Calculations on orthorhombic Cd3TeSe2 (Fdd2) with r2SCAN+rVV10 yield a magnetic moment of 0.00 Bohr magnetons per atom.
Calculations on Ca2RhSi (P4/nmm) with r2SCAN yield a computed energy gap of 0.00 eV.
Calculations on trigonal PtO2 (P-31m) with r2SCAN yield a magnetic moment of 0.00 Bohr magnetons per atom.
Calculations on monoclinic Zr2CO2 (P21/m) with r2SCAN+rVV10 yield an average volume per atom of 12.2 Å3/atom.
Calculations on rhombohedral Ti8MnB18 (R-3m) with r2SCAN yield an average volume per atom of 8.5 Å3/atom.
Calculations on szomolnokite (FeSO4·H2O) with r2SCANh yield a r2SCANh band gap of 3.12 eV and a difference between the direct and fundamental band gaps (r2SCANh) of 0.00 eV.
With r2SCAN, we obtain for monoclinic Sr2CoTeSe5 (P21) a computed energy gap of 0.00 eV.
Calculations on monoclinic LiGdHfO4 (P21/m) with r2SCAN yield a maximum local moment m_max of 6.85 Bohr magnetons, a μ_0M_s of 0.00 T and an energy advantage of parallel spin alignment over the best alternative arrangement of -2 meV per magnetic atom.
Calculations on monoclinic Y2BiNiO6 (P21) with r2SCAN+U+rVV10 yield a maximum local moment m_max of 1.68 Bohr magnetons, a μ_0M_s of 0.00 T and an energy advantage of parallel spin alignment over the best alternative arrangement of -2 meV per magnetic atom.
With r2SCAN, we obtain for the (100) face of orthorhombic LiMnC (Pbcm) a surface energy per unit area of 0.88 J/m².
With r2SCAN, we obtain for the (010) surface of Be15Al4O21 (Cm) an ionization potential (IP) of 7.04 eV.
With r2SCAN, we obtain for orthorhombic Sr2Ta2O5(SO4)2 (Cmce) a magnetic moment of 0.00 Bohr magnetons per atom.